Calculated properties

- Zn2BeTe3 (100) surface in Imm2, No. 44, thickness t = 10.4 Å: HSE06 hybrid DFT theoretical E_g 2.60 eV
- OsK2RbO4 (100) surface in I-4m2, No. 119, thickness t = 6.3 Å: r2SCAN meta-GGA electron affinity 2.76 eV